{"compound": "a shorted capacitor of polar (Pca21) ZrO2 (001) between W(110) electrodes", "system": "8 cation planes thick, bcc W strained to fit the film, abrupt single-domain model, polarization counted from cubic fluorite, with 1/2 O added and 1/2 H added for each outermost cation at its top interface, polarized toward the top interface", "method": "LDA on r2SCAN+rVV10 geometries", "remark": "not checked against measurements; includes any change in the interface's reconstruction", "interface hydroxylation energy vs. O₂ and H₂ at 0 K, without corrections [eV per OH added]": -4.92}